DFT results

PBE0-D3(BJ)/SMD//B3LYP-D4 predicts that the aqueous cleavage of the Si-O bond of SiH-O at a corner of the cage Si4O6, whose other corners bear H (a cluster model of hydrogen silsesquioxane) by water (associative pathway in pure water, 3 extra explicit H2O) (remark: this method missed its lab check; the change with temperature is unreliable) has a base-10 logarithm of the per-bond Eyring rate (s⁻¹) in neat water at 80 °C of 4.6 and a base-10 logarithm of the per-bond Eyring rate (s⁻¹) in neat water at 160 °C of 4.6.
DLPNO-CCSD(T)/CBS//B3LYP-D4 plus ωB97M-V/SMD solvation predicts that Si-F cleavage by H2O(l) in SiH₃-F (associative pathway in pure water, 3 extra explicit H2O) (remark: this method missed its lab check; the change with temperature is unreliable) has a base-10 logarithm of the per-bond Eyring rate (s⁻¹) in neat water at 80 °C of -0.1 and a base-10 logarithm of the per-bond Eyring rate (s⁻¹) in neat water at 160 °C of 0.9.
LC-ωPBE-D3(BJ)/SMD//B3LYP-D4 predicts that the aqueous cleavage of the Ge-Ge bond of GeH2F-GeH3 (a cluster model of germanium) by HF2⁻ (3 further explicit waters, etchant at 1 mol/L, associative path) (remark: this method missed its lab check; the change with temperature is unreliable; ωB97M-V's barriers for Ge and SiGe are far above those from measured etch rates) has a log10(k_Eyring/s⁻¹) per bond at 80 °C with 1 mol/L etchant of -10.9.
r2SCAN-D4/SMD//B3LYP-D4 predicts that the aqueous-phase oxidation of the germanium–silicon bond in GeH₂(SiH₃)-SiH₃ (a model cluster for SiGe) using H₂O₂ as the oxidant along with HF (3 additional explicit water molecules, 1 M preassociated etchant, single-step oxidation) (remark: this method missed its lab check; the change with temperature is unreliable; ωB97M-V's barriers for Ge and SiGe are far above those from measured etch rates) has a log10 of the per-bond transition state theory rate in s⁻¹ at 80 °C with 1 M preformed etchant complex of -1.3.
r2SCAN-D4/SMD//B3LYP-D4 gives H₃O⁺-assisted hydrolysis of ZrF₃–OZr(OH)₃ (a cluster mimicking ZrO₂) at the Zr–O bond in water (3 extra explicit H2O, [etchant] = 1 M, hydrolysis pathway) (remark: this method missed its lab check; the change with temperature is unreliable; the metal has fewer neighbors than in many solids, so may react far more easily than its film; the metal may hold too few waters; ωB97M-V's barriers on metals are below measured ones; forms with a further bridge, which can be much lower, were left out) a log10(k_Eyring/s⁻¹) per bond at 80 °C with 1 mol/L etchant of 5.5 and a log10(k_Eyring/s⁻¹) per bond at 160 °C with 1 mol/L etchant of 7.1.
r2SCAN-D4/SMD//B3LYP-D4 gives Si–O bond cleavage in Si(CH₃)₃-OSi(OH)₃ (silylated oxide or low-k film cluster model) by H₂PO₄⁻ in aqueous solution (reactants plus 3 explicit H2O, etchant conc. 1 M, direct non-adduct route) (remark: this method missed its lab check; the change with temperature is unreliable) a log10(k_Eyring/s⁻¹) per bond at 80 °C with 1 mol/L etchant of -5.8 and a log10(k_Eyring/s⁻¹) per bond at 160 °C with 1 mol/L etchant of -4.2.
PBE0-D3(BJ)/SMD//B3LYP-D4 predicts that the reaction of NH₃ with Si(OSiH₃)F₂–OSiH₃ (model compound for SiO₂) that cleaves the Si–O linkage in aqueous solution (with 3 extra explicit water molecules and 1 M etchant, via an associative route) (remark: this method missed its lab check; the change with temperature is unreliable) has a log10(k_Eyring/s⁻¹) per bond at 80 °C with 1 mol/L etchant of 3.3.
ωB97M-V/C-PCM//B3LYP-D4 predicts that the aqueous cleavage of the Ge-H bond of GeH(GeH3)2-H (a cluster model of germanium) by water (helped by HF) (reactants plus 3 explicit H2O, etchant conc. 1 M, direct non-adduct route) (remark: this method missed its lab check; the change with temperature is unreliable; ωB97M-V's barriers for Ge and SiGe are far above those from measured etch rates) has a log10(k_Eyring/s⁻¹) per bond at 80 °C with 1 mol/L etchant of -13.3.
DLPNO-CCSD(T)/CBS//B3LYP-D4 plus ωB97M-V/SMD solvation predicts that HF₂⁻ attack on Si(SiH₃)₂(OH)-H (a cluster representing silicon) with Si–H cleavage in water (with 3 extra explicit water molecules and 1 M etchant, via an associative route) (remark: this method missed its lab check; the change with temperature is unreliable) has a log10(k_Eyring/s⁻¹) per bond at 80 °C with 1 mol/L etchant of 2.6.
r2SCAN-D4/SMD//B3LYP-D4 gives aqueous-phase Ta–N bond scission by F⁻ in the model cluster TaO(OH)₂-NHTaO(OH)₂ for the oxidised surface of tantalum nitride (3 additional explicit water molecules, 1 M etchant, pathway in which the metal first binds the incoming group) (remark: this method missed its lab check; the change with temperature is unreliable; the metal has fewer neighbors than in many solids, so may react far more easily than its film; the metal may hold too few waters; ωB97M-V's barriers on metals are below measured ones; forms with a further bridge, which can be much lower, were left out) a log10(k_Eyring/s⁻¹) per bond at 80 °C with 1 mol/L etchant of 6.2.
DLPNO-CCSD(T)/CBS//B3LYP-D4 plus ωB97M-V/SMD solvation predicts that strained SiO₂ etching by OH⁻(aq) (ring cluster SiF₂O(SiH₂O), Si-O bond broken at SiF₂-O) (with 3 extra explicit water molecules and 1 M etchant, via an associative route) (remark: this method missed its lab check; the change with temperature is unreliable; rough, as its top isn't a saddle) has a log10(k_Eyring/s⁻¹) per bond at 80 °C with 1 mol/L etchant of 5.9.
r2SCAN-D4/SMD//B3LYP-D4 predicts that the aqueous cleavage of the Si-O bond of Si(OH)2-O in the ring Si(OH)2O(SiH2O)2 (a cluster model of strained SiO2) by F⁻ (with 3 extra explicit water molecules and 1 M etchant, via an associative route) (remark: this method missed its lab check; the change with temperature is unreliable) has a log10(k_Eyring/s⁻¹) per bond at 80 °C with 1 mol/L etchant of 5.9.
PBE0-D3(BJ)/SMD//B3LYP-D4 predicts that HF-induced Si-Br cleavage in Si(SiH₃)₃-Br (halogen-etched Si cluster model, aqueous) (with 3 extra explicit water molecules and 1 M etchant, via an associative route) (remark: this method missed its lab check; the change with temperature is unreliable; rough, as its top isn't a saddle) has a log10(k_Eyring/s⁻¹) per bond at 80 °C with 1 mol/L etchant of 4.5.
PBE0-D3(BJ)/SMD//B3LYP-D4 gives the aqueous cleavage of the Si-Ge bond of Si(OSiH3)2(GeH3)-GeH3 (a cluster model of SiGe under its native oxide) by HF (with 3 extra explicit water molecules and 1 M etchant, via an associative route) (remark: this method missed its lab check; the change with temperature is unreliable; ωB97M-V's barriers for Ge and SiGe are far above those from measured etch rates) a log10(k_Eyring/s⁻¹) per bond at 80 °C with 1 mol/L etchant of 1.2.
LC-ωPBE-D3(BJ)/SMD//B3LYP-D4 predicts that the breaking of the Ge-H bond by aqueous OH⁻ in germanium modeled as the cluster GeH(GeH₃)₂-H (1 further explicit water, etchant at 1 mol/L, direct path with no adduct) (remark: this method missed its lab check; the change with temperature is unreliable; with so few waters the separated reactants lie too high, so the etchant seems too reactive; ωB97M-V's barriers for Ge and SiGe are far above those from measured etch rates) has a log10(k_Eyring/s⁻¹) per bond at 80 °C with 1 mol/L etchant of -3.7.
r2SCAN-D4/SMD//B3LYP-D4 gives the aqueous oxidation of the Ge-Ge bond of Ge(OH)3-GeH3 (a cluster model of germanium) by peracetic acid (3 further explicit waters, etchant at 1 mol/L, multistep oxidation) (remark: this method missed its lab check; the change with temperature is unreliable; ωB97M-V's barriers for Ge and SiGe are far above those from measured etch rates) a log10(k_Eyring/s⁻¹) per bond at 80 °C with 1 mol/L etchant of 1.4.
r2SCAN-D4/SMD//B3LYP-D4 gives the H₃PO₄-assisted hydrolysis of the Si–N bond of Si(OH)₂-NH in the Si(OH)₂NH(SiH₂NH)₂ ring (a silicon nitride cluster model) in aqueous solution (with 3 extra explicit water molecules and 1 M etchant, via an associative route) (remark: this method missed its lab check; the change with temperature is unreliable; ωB97M-V's Si-N barriers are far below those from measured etch rates) a log10(k_Eyring/s⁻¹) per bond at 80 °C with 1 mol/L etchant of 5.7 and a log10(k_Eyring/s⁻¹) per bond at 160 °C with 1 mol/L etchant of 5.2.
ωB97M-V/C-PCM//B3LYP-D4 gives Ga–Sb bond oxidation in GaCl₂(H₂O)-SbH₂ (GaSb cluster model) by aqueous Br₂ (with 3 extra water molecules treated explicitly, 1 mol L⁻¹ etchant, oxidation via a multistep mechanism) (remark: this method missed its lab check; the change with temperature is unreliable; rough, as its top isn't a saddle; B3LYP-D4 and ωB97M-V disagree, so the saddle may be misplaced; the metal has fewer neighbors than in many solids, so may react far more easily than its film; the metal may hold too few waters; ωB97M-V's barriers on metals are below measured ones) a log10(k_Eyring/s⁻¹) per bond at 80 °C with 1 mol/L etchant of 6.1.
ωB97M-V/C-PCM//B3LYP-D4 gives HF-mediated Ga–O bond scission in [Ga(OH)₃–OSi(OH)₃]⁻ (Ga silicate cluster model) in water (3 additional explicit water molecules, 1 M etchant, pathway in which the metal first binds the incoming group) (remark: this method missed its lab check; the change with temperature is unreliable; the metal has fewer neighbors than in many solids, so may react far more easily than its film; the metal may hold too few waters; ωB97M-V's barriers on metals are below measured ones; forms with a further bridge, which can be much lower, were left out) a log10(k_Eyring/s⁻¹) per bond at 80 °C with 1 mol/L etchant of 4.4.
LC-ωPBE-D3(BJ)/SMD//B3LYP-D4 gives the aqueous cleavage of the Si-H bond of Si(BH3⁻)(SiH3)(OH)-H (a cluster model of silicon with boron) by F⁻ (3 further explicit waters, etchant at 1 mol/L, associative path) (remark: this method missed its lab check; the change with temperature is unreliable; continuum solvation is poor at so high a charge) a log10(k_Eyring/s⁻¹) per bond at 80 °C with 1 mol/L etchant of -5.9.
PBE0-D3(BJ)/SMD//B3LYP-D4 predicts that the oxidation by aqueous H₂O₂ of the Si–Si bond in silicon modeled as a Si(OH)F₂–SiH₃ cluster (with 3 extra water molecules treated explicitly, 1 mol L⁻¹ etchant, oxidation via a multistep mechanism) (remark: this method missed its lab check; the change with temperature is unreliable) has a log10(k_Eyring/s⁻¹) per bond at 80 °C with 1 mol/L etchant of 2.0.
LC-ωPBE-D3(BJ)/SMD//B3LYP-D4 gives the aqueous-phase reaction SiH₂(OH)-Si(SiH₃)₂GeH₃ + HF₂⁻ (Si–Si cleavage, SiGe cluster model) (with 3 extra explicit water molecules and 1 M etchant, via an associative route) (remark: this method missed its lab check; the change with temperature is unreliable; rough, as its top isn't a saddle) a log10(k_Eyring/s⁻¹) per bond at 80 °C with 1 mol/L etchant of 0.0.
PBE0-D3(BJ)/SMD//B3LYP-D4 predicts that the aqueous oxidation of the Si-Si bond of SiH2(OH)-SiH2CH3 (a cluster model of carbon-doped silicon) by peracetic acid (3 further explicit waters, etchant at 1 mol/L, multistep oxidation) (remark: this method missed its lab check; the change with temperature is unreliable) has a log10(k_Eyring/s⁻¹) per bond at 80 °C with 1 mol/L etchant of 1.0.
PBE0-D3(BJ)/SMD//B3LYP-D4 gives the aqueous cleavage of the In-N bond of InCl2(H2O)-NH2 (a cluster model of InN) by OH⁻ (3 further explicit waters, etchant at 1 mol/L, hydrolysis) (remark: this method missed its lab check; the change with temperature is unreliable; the metal has fewer neighbors than in many solids, so may react far more easily than its film; the metal may hold too few waters; ωB97M-V's barriers on metals are below measured ones) a log10(k_Eyring/s⁻¹) per bond at 80 °C with 1 mol/L etchant of 7.0.